Simulation summary

compound; space group; system; theory; computed VBM–CBM gap [eV]
orthorhombic GeSiO₄; #65; +2% biaxial strain in the (001) plane; HSE06@PBE; 4.8